First-principles data

Within DFT-r2SCAN, GaAlNBi (Pmm2) is found to have a density of states within about 0.2 eV of the Fermi energy of 0.325 states/eV per atom.
Within DFT-PBEsol, a freestanding sheet of W2TaS5Se is found to have a density of states within about 0.2 eV of the Fermi energy of 0.356 states/eV per atom.
Within GFN1-xTB (tight binding), a freestanding sheet of niobium diselenide (isotropic in-plane strain of -0.75%) is found to have a density of states within about 0.2 eV of the Fermi energy of 1.617 states/eV per atom, an E(ε) − E(0) of 0.582 meV per atom and a mean in-plane stress (σxx + σyy)/2 (negative in compression) of -0.343 N/m.
Sc2MgTl (Fm-3m) (on the lattice of Li2MgTl) was studied in LDA (VWN), where its density of states within about 0.2 eV of the Fermi energy equals 0.958 states/eV per atom and its mean magnitude of the group velocity on the Fermi surface equals 1.666 10⁵ m/s.
A freestanding sheet of niobium disulfide was studied in LDA+SOC, where its density of states within about 0.2 eV of the Fermi energy equals 0.842 states/eV per atom.
TaCuS3 (Amm2) (at the lattice parameters of NaTaS3) was studied in DFT-PBEsol, where its density of states within about 0.2 eV of the Fermi energy equals 0.259 states/eV per atom.
rutile tungsten dioxide (P42/mnm) was studied in revTPSS, where its density of states within about 0.2 eV of the Fermi energy equals 0.290 states/eV per atom.
Within DFT-PBE, hcp zinc (remark: doubtful) is found to have a density of states within about 0.2 eV of the Fermi energy of 0.184 states/eV per atom and a mean magnitude of the group velocity on the Fermi surface of 14.80 10⁵ m/s.
PtCu3 (Pm-3m) was studied in PW91, where its density of states within about 0.2 eV of the Fermi energy equals 0.414 states/eV per atom and its mean magnitude of the group velocity on the Fermi surface equals 5.499 10⁵ m/s.
Within DFT-PBEsol, Ni2WTiSi4 (P2/m) is found to have a density of states within about 0.2 eV of the Fermi energy of 0.464 states/eV per atom.
AuCu3-type Ga3Lu was studied in WC, where its density of states within about 0.2 eV of the Fermi energy equals 0.378 states/eV per atom and its mean magnitude of the group velocity on the Fermi surface equals 7.937 10⁵ m/s.
Within LAK, AlGeSiO6 (P2) is found to have a density of states within about 0.2 eV of the Fermi energy of 0.742 states/eV per atom.
Within DFT-PBEsol, Co2Ir (P-3m1) (-2.4% axial strain in the [0001] direction) (remark: not the ground state) is found to have a density of states within about 0.2 eV of the Fermi energy of 1.329 states/eV per atom, a mean magnitude of the group velocity on the Fermi surface of 3.254 10⁵ m/s, an electron spin polarization in an energy window around EF of -16.63 %, a max. atomic spin moment ms of 1.565 Bohr magnetons, an E(ε) − E(0) of 9.858 meV per atom and a uniaxial normal stress (compression negative) of -10.83 GPa.
PtLa2Si6 (Amm2) was studied in DFT-PBE, where its density of states within about 0.2 eV of the Fermi energy equals 0.365 states/eV per atom.
Within r2SCAN+D3(BJ), In2KCSb (P4mm) (biaxially strained by +3% in the (001) plane, cell otherwise fixed) is found to have a density of states within about 0.2 eV of the Fermi energy of 0.321 states/eV per atom.
When Fe (Im-3m) is measured, the Young's modulus is 211 GPa (electrolytic iron). When Fe (α, bcc, Im-3m) is measured, the shear modulus is 84 GPa. iron (Fm-3m) was studied in DFT-PBE (remark: doubtful), where its density of states within about 0.2 eV of the Fermi energy equals 1.702 states/eV per atom, its mean magnitude of the group velocity on the Fermi surface equals 3.600 10⁵ m/s, its G_Hill equals 178.0 GPa, its Hill-averaged Young's modulus equals 441.7 GPa, its c11 equals 428.6 GPa and its c12 equals 212.3 GPa.
Hf2CN (R-3m) (biaxially strained by +1% in the (0001) plane, cell otherwise fixed) was studied in DFT-PBEsol, where its density of states within about 0.2 eV of the Fermi energy equals 0.233 states/eV per atom, its E(ε) − E(0) equals 4.637 meV per atom and its average in-plane stress (tensile positive) equals 6.285 GPa.
Within DFT-PBEsol, Sn8AuSb (C222) (-0.75% biaxial strain parallel to (010)) is found to have a density of states within about 0.2 eV of the Fermi energy of 0.466 states/eV per atom.
Within DFT-PBE, Cu5Mn (P2/m) (+0.75% axial strain in the [001] direction) is found to have a density of states within about 0.2 eV of the Fermi energy of 0.460 states/eV per atom, an electron spin polarization in an energy window around EF of -33.62 %, a max. atomic spin moment ms of 3.376 Bohr magnetons, an E(ε) − E(0) of 0.306 meV per atom and a uniaxial normal stress (compression negative) of 1.420 GPa.
Within RPBE, PbLi2NAs (P4/mmm) is found to have a density of states within about 0.2 eV of the Fermi energy of 0.654 states/eV per atom, a G_Hill of 25.87 GPa, a Hill-averaged Young's modulus of 66.79 GPa, a c11 of 98.82 GPa, a c12 of 39.44 GPa and a c13 of 24.95 GPa.
ThCr2Si2-type Ni2BaAs2 (+1.5% axial strain in the [001] direction) was studied in DFT-PBE, where its density of states within about 0.2 eV of the Fermi energy equals 0.783 states/eV per atom.
CdMnTe2 (P4/mmm) was studied in DFT-PBEsol (remark: not the ground state), where its density of states within about 0.2 eV of the Fermi energy equals 0.339 states/eV per atom, its mean magnitude of the group velocity on the Fermi surface equals 5.777 10⁵ m/s, its electron spin polarization in an energy window around EF equals 25.97 %, its max. atomic spin moment ms equals 4.224 Bohr magnetons and its energy relative to the Pmn21 phase equals 64.59 meV per atom.
Within rev-vdW-DF2, silicon carbide (P3m1) (at a pressure of 1 GPa) is found to have a density of states within about 0.2 eV of the Fermi energy of 0.180 states/eV per atom.
Within DFT-PBE, WReSe2Te2 (P-6m2) is found to have a density of states within about 0.2 eV of the Fermi energy of 0.422 states/eV per atom.